Computed values

When the Ru adatom on the Al-terminated (100) surface of CsCl-type RuAl (ideal cut, lowest-energy termination) is calculated with RPBE (remark: not checked against measurements; uses lower magnetic states in which it wasn't relaxed), the effective formation energy with chemical potentials set by the stoichiometric bulk crystal at 300 °C is 1.37 eV.

When Al–Nb vacancy pair in tetragonal niobium trialuminide (space group No. 139) (D022 structure) is calculated with RPBE (remark: the same calculation in r2SCAN missed its lab check on diffusion in compounds), the effective defect formation energy in the stoichiometric compound at 300 °C is 3.14 eV.

When Zr on Si's site paired with one Si vacancy in Zr2Si (space group I4/mcm) is calculated with r²SCAN (remark: this method missed its lab check on diffusion in compounds), the effective defect formation energy in the stoichiometric compound at 300 °C is 5.37 eV.

When Zr–Al vacancy pair in hexagonal Zr$_{4}$Al$_{3}$ (space group No. 191) is calculated with GGA-PBEsol (remark: the same calculation in r2SCAN missed its lab check on diffusion in compounds), the effective defect formation energy in the stoichiometric compound at 300 °C is 4.14 eV.

We ran r²SCAN on the Pt adatom on Pt-terminated I4/mmm Pt2Si(101) (ideal cut, lowest-energy termination) (remark: not checked against measurements; this ideal face wouldn't be stable in equilibrium) and found that its effective formation energy with chemical potentials set by the stoichiometric bulk crystal at 300 °C is 1.42 eV.

When interstitial Rh in RhSi (space group Pnma) is calculated with r²SCAN (remark: not checked against measurements), the effective defect formation energy in the stoichiometric compound at 300 °C is 3.31 eV.

We ran r²SCAN on a vacant Si site on the Si/Zr-terminated (001) facet of ZrSi (structure type CrB) (ideal cut) (remark: not checked against measurements; may depend on the cell's size; uses lower magnetic states in which it wasn't relaxed; this ideal face wouldn't be stable in equilibrium) and found that its effective formation energy with chemical potentials set by the stoichiometric bulk crystal at 300 °C is 1.70 eV.

We ran RPBE on Al–vacancy pair on the Pd sublattice in trigonal Pd$_{2}$Al$_{3}$ (space group No. 164) (remark: the same calculation in r2SCAN missed its lab check on diffusion in compounds) and found that its effective defect formation energy in the stoichiometric compound at 300 °C is 1.19 eV.

We ran GGA-PBEsol on Si–vacancy pair on the Ni sublattice in cubic trinickel silicide (space group No. 221) (remark: the same calculation in r2SCAN missed its lab check on diffusion in compounds) and found that its effective defect formation energy in the stoichiometric compound at 300 °C is 2.63 eV.

When an adatom of silicon on the Si-terminated (100) facet of HfSi in the FeB structure (ideal cut, lowest-energy termination) is calculated with GGA-PBEsol (remark: not checked against measurements; this ideal face wouldn't be stable in equilibrium), the effective formation energy with chemical potentials set by the stoichiometric bulk crystal at 300 °C is -0.28 eV.

We ran GGA-PBEsol on a Ti-site vacancy in orthorhombic titanium disilicide (space group No. 70) (with a the shortest axis and c the longest) (remark: the same calculation in r2SCAN missed its lab check on diffusion in compounds) and found that its effective defect formation energy in the stoichiometric compound at 300 °C is 2.54 eV.

When an Al-site vacancy in cubic nickel monoaluminide (space group No. 221) is calculated with r²SCAN (remark: this method missed its lab check on diffusion in compounds; its lowest form is Ni vacancy plus Ni on Al's site), the effective defect formation energy in the stoichiometric compound at 300 °C is 1.30 eV.

We ran r²SCAN on Al–Ti vacancy pair in orthorhombic Al$_{2}$Ti (space group No. 65) (with the a axis shorter than b) (remark: this method missed its lab check on diffusion in compounds; uses lower magnetic states in which it wasn't relaxed) and found that its effective defect formation energy in the stoichiometric compound at 300 °C is 3.08 eV.

We ran GGA-PBEsol on a Si-site vacancy in hexagonal tantalum disilicide (space group No. 180) (remark: the same calculation in r2SCAN missed its lab check on diffusion in compounds) and found that its effective defect formation energy in the stoichiometric compound at 300 °C is 2.10 eV.

When an Al-site vacancy in tetragonal Re$_{2}$Al (space group No. 139) is calculated with r²SCAN (remark: this method missed its lab check on diffusion in compounds), the effective defect formation energy in the stoichiometric compound at 300 °C is 2.86 eV.

When Al surface vacancy on C15 Al$_{2}$Lu(111) (Al-terminated) (ideal cut, lowest-energy termination) is calculated with GGA-PBEsol (remark: not checked against measurements), the effective formation energy with chemical potentials set by the stoichiometric bulk crystal at 300 °C is 1.01 eV.